Simulation summary

Formula  Case  Theory  Remark  Mixing enthalpy ΔH_mix with respect to SnPtSe₄ and SnPtS₄ in the same 2D structure [meV per atom]
SnPtSe₂S₂  ultrathin sheet  LDA  doubtful: it includes the strain energy of another functional's geometry  -8.889
SnPtSeS₃  ultrathin sheet  MACE-MPA-0 (machine-learned potential)  -  -8.005